Computed values

BaPbZr<sub>2</sub>O<sub>6</sub> (Pmm2), +1.5% uniaxial strain along [001] | rVV10 (remark: doubtful) | hole mass (harmonic mean over directions): 1.775 m_e
SnPtS<sub>4</sub> (P3m1), +1.6% biaxial strain in the (0001) plane | DFT (LDA) (remark: doubtful) | hole mass (harmonic mean over directions): 1.037 m_e